Simulation summary

amorphous In-Zn oxide (In:Zn = 5:1), In atom (bonded to 5 O at 2.05 to 2.42 Å), defect-free, quenched sample 7 by HSE06 on r2SCAN geometries (remark: such values missed their lab check, which had only other elements; a learned potential made the glass) → ¹¹⁵In quadrupolar coupling constant C_Q -244 MHz
amorphous 10:1:1 indium-gallium-zinc oxide, In atom (bonded to 6 O at 2.09 to 2.31 Å) (the higher in coupling of 2 such), sample 5, generated by quenching, no defect introduced by r2SCAN (remark: such values missed their lab check, which had only other elements; a learned potential made the glass) → ¹¹⁵In quadrupolar coupling constant C_Q 208 MHz, quadrupole asymmetry parameter η 0.86
amorphous In-Ga oxide (In:Ga = 3:1), In atom (bonded to 6 O at 2.14 to 2.27 Å), defect-free, quenched sample 5 by HSE06 on r2SCAN geometries (remark: such values missed their lab check, which had only other elements; a learned potential made the glass) → ¹¹⁵In quadrupolar coupling constant C_Q 135 MHz
amorphous 3:1:1 indium-gallium-zinc oxide, In atom (bonded to 5 O; 2.74 Å from the defect) at interstitial H (charge +1; as a hydroxyl; nearest metals In at 2.5 Å, Ga at 2.6 Å, Zn at 2.6 Å, In at 2.6 Å and In at 2.7 Å) by HSE06 on r2SCAN geometries (remark: such values missed their lab check, which had only other elements; a learned potential made the glass) → ¹¹⁵In quadrupolar coupling constant C_Q 138 MHz
amorphous 4:1:1 indium-gallium-zinc oxide, In atom (bonded to 6 O at 2.11 to 2.63 Å), sample 5, generated by quenching, no defect introduced by r2SCAN (remark: such values missed their lab check, which had only other elements; a learned potential made the glass) → ¹¹⁵In quadrupolar coupling constant C_Q 199 MHz, quadrupole asymmetry parameter η 0.54
amorphous In-Zn oxide (In:Zn = 2:1), In atom (bonded to 4 O; to 5 O without the defect; 2.37 Å from the defect) at an O vacancy (charge +2; the missing O was bonded to 4 In; nearest metals In at 2.4 Å, In at 2.5 Å, In at 2.5 Å, In at 2.7 Å and Zn at 3.5 Å) by r2SCAN (remark: such values missed their lab check, which had only other elements; a learned potential made the glass) → ¹¹⁵In quadrupolar coupling constant C_Q 172 MHz, quadrupole asymmetry parameter η 0.76
amorphous In-Ga-O with In:Ga = 2:1, In atom (bonded to 4 O; 3.42 Å from the defect) at an O vacancy holding one H (charge +1; as H on metal; the missing O was bonded to 4 In; nearest metals In at 2.1 Å, In at 2.1 Å, In at 2.4 Å, In at 2.5 Å and Ga at 3.4 Å) by LAK on r2SCAN geometries (remark: such values missed their lab check, which had only other elements; a learned potential made the glass) → ¹¹⁵In quadrupolar coupling constant C_Q -152 MHz
In$_{2}$O$_{3}$ with an amorphous structure, In atom (bonded to 6 O at 2.03 to 2.60 Å), sample 5, generated by quenching, no defect introduced by HSE06 on r2SCAN geometries (remark: such values missed their lab check, which had only other elements; a learned potential made the glass) → ¹¹⁵In quadrupolar coupling constant C_Q -365 MHz
amorphous 2:3:1 indium-gallium-zinc oxide, In atom (bonded to 5 O; to 6 O without the defect; 2.54 Å from the defect) at an O vacancy (charge +2; the missing O was bonded to 3 In and 1 Ga; nearest metals In at 2.4 Å, In at 2.4 Å, In at 2.5 Å, Ga at 2.6 Å and Ga at 2.6 Å) by HSE06 on r2SCAN geometries (remark: such values missed their lab check, which had only other elements; a learned potential made the glass; includes a lasting rearrangement of the glass) → ¹¹⁵In quadrupolar coupling constant C_Q 243 MHz
amorphous In-Ga oxide (In:Ga = 1:2), In atom (bonded to 6 O; to 5 O without the defect; 3.96 Å from the defect) at interstitial H (charge -1; as H on metal; nearest metals Ga at 1.6 Å, Ga at 2.2 Å, Ga at 2.6 Å, In at 2.8 Å and Ga at 3.1 Å) by r2SCAN (remark: such values missed their lab check, which had only other elements; a learned potential made the glass; usually not the lowest form at this charge) → ¹¹⁵In quadrupolar coupling constant C_Q -245 MHz, quadrupole asymmetry parameter η 0.66
amorphous In-Ga-O with In:Ga = 1:1, In atom (with a share of the trapped electrons; neighbours O at 2.07, 2.17, 2.32 and 2.45 Å; nearest metal Ga at 2.96 Å; 1.64 Å from the defect) at an O vacancy (charge 0; the missing O was bonded to 3 In and 1 Ga; nearest metals In at 1.6 Å, In at 2.0 Å, Ga at 2.4 Å, In at 2.4 Å and In at 3.7 Å) by r2SCAN (remark: such values missed their lab check, which had only other elements; a learned potential made the glass; the sign means little, as η is near 1) → ¹¹⁵In quadrupolar coupling constant C_Q -302 MHz, quadrupole asymmetry parameter η 0.98
amorphous 3:2:1 indium-gallium-zinc oxide, In atom (bonded to 6 O; to 5 O without the defect; 2.86 Å from the defect) at interstitial H (charge +1; as a hydroxyl; nearest metals Ga at 2.4 Å, Ga at 2.6 Å, Ga at 2.6 Å, In at 2.6 Å and In at 2.9 Å) by LAK on r2SCAN geometries (remark: such values missed their lab check, which had only other elements; a learned potential made the glass) → ¹¹⁵In quadrupolar coupling constant C_Q 190 MHz